First-principles data

Formula & Symmetry & System & Theory & Result \\
\hline
V3GaN & #63 & - & HSE06 hybrid DFT & electronic density of states near the Fermi level (within about 0.2 eV) 0.479 states/eV per atom \\
Co2Pt2Ni3 & #12 & +2.4% [010] uniaxial strain & DFT-LDA & net magnetization 0.87 μ_B/atom \\
La2PdAs2 & #194 & at 1 GPa & r2SCAN meta-GGA & electronic density of states near the Fermi level (within about 0.2 eV) 0.178 states/eV per atom \\
Nb2Ti4Mo3 & #164 & - & SevenNet-l3i5 (machine-learned potential) & mean atomic volume 16.4 Å³/atom \\